crystal & space group & method & result & experimental value \\
\hline
orthorhombic AcAlLi2S4 & Ama2, No. 40 & time-dependent r2SCAN & TDDFT principal electron energy-loss peak position 19.5 eV & - \\
osarsite (AsOsS) & - & r2SCAN+rVV10 & r2SCAN Boltzmann-transport lattice thermal conductivity κ_l along the best-conducting direction at 300 K 35.66 W/(m K) & - \\
Mg3N2 & Pbcn & DFT-r2SCAN & mass per unit volume 2.88 g cm⁻³; E_hull (compound itself excluded from the hull) 82 meV atom⁻¹; atomization energy per atom 3.78 eV per atom & Mg3N2 (Ia-3): cohesive energy 439.58 kcal/mol (0 K); Mg3N2 (Mn2O3 type, Ia-3): density 2.712 g/cm³ \\
rhombohedral Al2GdLaO6 & R32, No. 155 & DFT-HSE06 & calculated direct gap E_g^dir 5.89 eV; calculated SOC-corrected band gap 5.71 eV & - \\